First-principles data

4H-SiC (P63mc), Mg on Si's site next to interstitial O, 4H polytype, charge +1, spin 1/2, on the quasi-cubic site of Si, about C1 symmetry, nucleus: Si with 4 C at 1.86 to 1.88 Å, 1.86 Å from the atom with the most spin, the lower in isotropic coupling's size of 2 such by HSE06 (remark: the isotropic part lacks core polarization) => ²⁹Si Fermi contact term 29.3 MHz, b(²⁹Si) (A∥ = a + 2b) 0.56 MHz
diamond cubic silicon, Se–H complex (Se(Si)–Hᵢ), charge 0, spin 1/2, about C3v symmetry, nucleus: Si with 4 Si at 2.35 to 2.36 Å, 5.84 Å from the atom with the most spin, mean of 3 alike by PBEsol on HSE06 geometries (remark: the cell is far too small for this state; the isotropic part lacks core polarization) => ²⁹Si Fermi contact term -20.1 MHz, b(²⁹Si) (A∥ = a + 2b) -0.33 MHz